Computed values

When NiGeTaO6 [#102] is calculated with r²SCAN+U, the band-gap shift per unit pressure is 25.0 meV/GPa, the calculated band gap volume deformation potential is -5.10 eV, the calculated a_V (lowest direct gap) is -2.56 eV, the log-log slope of magnetic moment versus volume is 2.20 and the bulk modulus under hydrostatic loading is 204 GPa.
When In7CsS9 [#59] is calculated with r²SCAN+rVV10, the occupied S 3p band center relative to the valence band maximum is -2.11 eV.
We ran DFT-r2SCAN on ScSn5 [Cmmm] and found that its worst-axis ρ_0λ is 12.3 ×10⁻¹⁶ Ω m².
We ran DFT-r2SCAN on Zn5Ag7 [#12] and found that its mean interband ε″ (800–2500 nm) is 41.
When EuPd(IO3)4 [P1] is calculated with DFT-r2SCAN, the average Bader charge of Eu is 1.90 e, the average Bader charge of Pd is 0.92 e, the average Bader charge of I is 2.66 e and the average Bader charge of O is -1.12 e.
We ran r²SCAN+U on VNbO4 [#14] and found that its spin splitting between the valence band edges is 2.06 eV and its energy of the other spin channel's band edge above the conduction band minimum is 0.50 eV.
We ran DFT-r2SCAN on GaAg3Sr4 [#25] and found that its EFG V_zz (Ga) is 4.58 ×10²¹ V/m², its η of the EFG at Ga is 0.81, its Ga NQCC (absolute value) is 19.0 MHz and its highest ν_NQR(Ga) is 10.5 MHz.
When AlCsGeSe3 [#63] is calculated with r²SCAN+rVV10, the energy separation ΔE to the next valence band is 0.74 eV.
We ran r²SCAN+rVV10 on GdHIBr [#186] and found that its in-plane (ab) hole effective mass is 0.95 m_0 and its effective mass of holes in the c direction is 1.6 m_0.
When C3H12GaP [#11] is calculated with r²SCAN+rVV10 shifted to the HSE06 gap, the refractive index n (λ → ∞) is 1.68, the electronic part of the relative permittivity (ε_el) is 2.81, the index of refraction n for 589 nm light is 1.70, the long-wavelength birefringence is 0.040, the birefringence at 589 nm is 0.046 and the V-number is 38.
When AgSn2Sb [R-3m] is calculated with r²SCAN+rVV10, the average Bader charge of Ag is -0.33 e, the average Bader charge of Sn is 0.34 e and the average Bader charge of Sb is -0.34 e.
We ran DFT-r2SCAN on Pt3PdMg2Si4 [#115] and found that its free-carrier plasma energy without interband screening is 5.13 eV, its minimum principal-axis bare plasma energy ħω_p,min is 4.95 eV, its first (lowest) plasmon energy is 18.98 eV, its plasmonic quality factor −ε_1/ε_2 at 633 nm is 0.33, its solar absorptivity of the opaque material is 35 % and its luminous transmittance T_lum for a 10 nm thin film is 29 %.
When NpAs [Fm-3m] is calculated with DFT-r2SCAN, the volumetric mass density is 9.88 g/cm3.
When BaLa2Te3 [Immm] is calculated with r²SCAN+rVV10, the plasma frequency ω_p is 3.86 eV, the Fermi-surface rms average of v_F is 6.39 ×10⁵ m/s, the interconnect figure of merit ρλ is 21.6 ×10⁻¹⁶ Ω m², the smallest principal plasma frequency is 3.51 eV, the largest intraband plasma frequency is 4.08 eV and the ρλ product along the best axis is 18.8 ×10⁻¹⁶ Ω m².
We ran DFT-r2SCAN on NiMgP [#129] and found that its Ni NQCC (absolute value) is 7.48 MHz, its highest ν_NQR(Ni) is 3.74 MHz, its EFG V_zz (P) is -2.67 ×10²¹ V/m² and its η of the EFG at P is 0.00.
When Ir6RuW5 [#71] is calculated with DFT-r2SCAN, the orbital-resolved DOS at E_F for W 5d (eV⁻¹ per W atom) is 0.54, the orbital-resolved DOS at E_F for Ru 4d (eV⁻¹ per Ru atom) is 0.93 and the orbital-resolved DOS at E_F for Ir 5d (eV⁻¹ per Ir atom) is 0.31.
When CaIn2Sb2 [R-3m] is calculated with DFT-HSE06, the calculated band-gap energy (incl. SOC) is 0.00 eV.
When Fe8MnLa3 [#160] is calculated with DFT-r2SCAN, the net magnetization is 1.26 T and the electron spin polarisation at ε_F is -60 %.
We ran DFT-r2SCAN on Sc4Ni2Ir [R-3m] and found that its mean Bader atomic volume of scandium is 11.9 Å3, its mean Bader atomic volume of nickel is 25.4 Å3 and its mean Bader atomic volume of iridium is 26.1 Å3.
We ran r²SCAN+rVV10 on Rb2NbCl6 [I4/mmm] and found that its in-plane (ab) hole effective mass is 38 m_0.
We ran DFT-r2SCAN on GaPtTm [#62] and found that its interband ε_2 at 0.5 eV is 70, its interband ε_2 at 0.75 eV is 54, its interband ε_2 at 1 eV is 38, its interband ε_2 at 1.25 eV is 23, its interband ε_2 at 1.5 eV is 17 and its interband ε_2 at 2 eV is 12.
When AlNa3Te3 [#14] is calculated with r²SCAN+rVV10, the modulus of rigidity is 8.3 GPa, the elastic modulus is 21.8 GPa, the Poisson ratio (ν) is 0.31, the volumetric mass density is 3.72 g/cm3, the bulk modulus under hydrostatic loading is 19.3 GPa and the universal anisotropy factor A_U is 0.47.
When TlIrEuH6 [#216] is calculated with DFT-r2SCAN, the average electron effective mass is 0.48 m_0.
We ran DFT-r2SCAN on IrRuTaMg [#216] and found that its bulk modulus is 233 GPa.